| Crystal | Case | Functional | Remark | Result |
|---|---|---|---|---|
| low-density a-InGaZnO$_{4}$ model with ρ = 4.75 g·cm⁻³ | O atom (of a hydroxyl; neighbours Ga at 1.93 Å (which has 4 O), In at 2.13 Å (5 O); H at 1.000 Å; 1.0 Å from the defect) at interstitial H (charge -1; as a hydroxyl; nearest metals Ga at 2.4 Å, In at 2.5 Å, Zn at 2.7 Å, In at 2.9 Å and In at 3.0 Å) | HSE06 ΔSCF on r2SCAN geometries | a learned potential made the glass; metals trap two of the electrons, and in HSE06 such forms are almost never as stable as charge +1; without the cell's charged background, about 0.2 eV higher per unit of positive charge | O 1s chemical shift in binding energy, referenced to the average of all O sites in the defect-free film 0.64 eV |
| amorphous Al2O3 with 7.2 OH per nm² | reaction O-H* + MoCl5 → O-MoCl4* + HCl at a full inhibitor layer of benzenethiol (bound by PhSH + OH* → C6H5S* + H2O; 2.7 per nm²), less one molecule per cell,, 1.11 nm² cell, gas at 10 Pa | transition-state theory on rev-vdW-DF2//r2SCAN+rVV10 | not checked against measurements; one patch of a glass that a learned potential made; the slab has a lower form; with estimated vibrations | log10 of the rate constant from the adsorbed state in s⁻¹ at 400 °C 2.6 |